DFT results

HSE06 + spin-orbit coupling predicts that ordered CdTe0.5S0.5 [I-42d] has an intrinsic conductivity per unit relaxation time (σ/τ) at T = 900 K of 0.00036 ×10¹⁸ per Ω m s.
r2SCAN predicts that the Ba 3d core level of barium germanate (BaGeO3) [P2_12_12_1] (reference: barium, in space group 229) has a core-level-to-VBM binding energy difference of 777.90 eV, a binding energy shift ΔE_B of -2.60 eV, an initial-state component of the XPS chemical shift of -4.87 eV and a core-hole screening contribution to the binding energy shift of 2.27 eV.
HSE06 + spin-orbit coupling gives CoHfAs [Pnma] a thermopower S (undoped, c direction, 300 K) of -117 uV/K, a thermopower S (undoped, c direction, 600 K) of -101 uV/K and a thermopower S (undoped, c direction, 900 K) of -84 uV/K.
r2SCAN+rVV10 predicts that Sr2MgAs2 [Cmc21] (at 600 K) has a cubic force at classical thermal amplitudes (% of harmonic) of 24, a four-phonon scattering as a percentage of all scattering of heat-carrying phonons of 9 and a percentage contribution of tunneling to thermal conductivity of 11.
r2SCAN gives Cu2CdSiSe2S2 [Fmm2] a powder d_eff of 21.7 pm/V, a maximum second-order NLO coefficient d for co-polarized fundamental and SH waves of 37.4 pm/V and a Miller's ratio of 0.078 pm/V.
HSE06 gives electrons in PbFCl-type PrOCl [P4/nmm] a maximum S²σ/τ at 300 K of 3.0 ×10¹⁰ W/(m K² s), a maximum S²σ/τ at 600 K of 17 ×10¹⁰ W/(m K² s) and a maximum S²σ/τ at 900 K of 40 ×10¹⁰ W/(m K² s).
r2SCAN+rVV10 gives ordered W0.25Mo0.75Te0.5Se1.5 [P-6m2] (T = 300 K) a lattice thermal conductivity (k_L) of 28 W/mK, a lattice contribution to thermal conductivity in the isotopically pure limit of 30 W/mK, a κ_lat (grain size 100 nm) of 12 W/mK, a lattice heat diffusivity of 16 mm²/s, a C_V/V of 1.76 MJ/(m³ K) and an anharmonic linewidth/frequency (heat-capacity-weighted, %) of 0.33.
r2SCAN + spin-orbit coupling gives electrons in Si5O(PO4)6 [R-3] a Seebeck coefficient (1e+18 cm⁻³ doping, 900 K) of -559 uV/K, a Seebeck coefficient (1e+19 cm⁻³ doping, 900 K) of -362 uV/K and a Seebeck coefficient (1e+20 cm⁻³ doping, 900 K) of -176 uV/K.